Crystal  Symmetry  Case  Method  Remark  Isotropic hf interaction constant a of ⁶⁹Ga [MHz]  ⁶⁹Ga anisotropic hyperfine parameter b (A∥ = a + 2b) [MHz]
wurtzite GaN  P63mc  Al on Ga's site next to a vacancy of Ga, charge 0, spin 3/2, about Cs symmetry, nucleus: Ga with 4 N at 1.91 to 1.96 Å, 3.83 Å from the atom with the most spin, mean of 2 alike  r2SCAN on HSE06 geometries  the isotropic part lacks core polarization; in a test radical the isotropic part was over 25% off the all-electron value  -31.6  0.21
β-gallia  -  substitutional manganese on the gallium site, charge 0, spin 2, on the Ga site with 6 O at a mean 2.00 Å, about C1 symmetry, nucleus: Ga with 4 O at 1.83 to 1.87 Å, 3.28 Å from the atom with the most spin, mean of 2 alike  DD-PBE0 on HSE06 geometries  the isotropic part lacks core polarization  6.43  0.71